{"compound": "BaY6Si3B6O24F2", "space_group": "P3m1", "method": "DFT-r2SCAN", "mean electron mass [electron masses]": 1.10}
{"compound": "GeN2Ra", "space_group": "Cmce, No. 64", "method": "DFT-r2SCAN", "mean electron mass [electron masses]": 0.25}
{"compound": "Ag2PRb4Sb", "space_group": "Amm2, No. 38", "method": "r²SCAN+rVV10", "mean electron mass [electron masses]": 0.43}
{"compound": "AsCa2OSbSr2", "space_group": "I4mm, No. 107", "method": "r²SCAN+rVV10", "mean electron mass [electron masses]": 0.26}
{"compound": "KZn4P3", "space_group": "R-3m", "method": "DFT-r2SCAN", "mean electron mass [electron masses]": 0.35}
{"compound": "C12H16N6O10", "space_group": "P-1", "method": "r²SCAN+rVV10", "mean electron mass [electron masses]": 4.20}
{"compound": "Ag6InF12", "space_group": "R-3", "method": "DFT-r2SCAN", "mean electron mass [electron masses]": 8.00}
{"compound": "CaAuBr4", "space_group": "P21/c", "method": "r²SCAN+rVV10", "mean electron mass [electron masses]": 9.10}